overall reaction W(CO)6(g) + 2 SiH3N(CH3)2(g) = WSi2(s) + 2 HN(CH3)2(g) + 6 CO(g) + 2 H2(g) by ωB97M(2) with measured sublimation enthalpies and rev-vdW-DF2's formation energy of the solid (remark: the same calculation in ωB97M-V missed its lab check) => ΔrH(298 K) 2.77 eV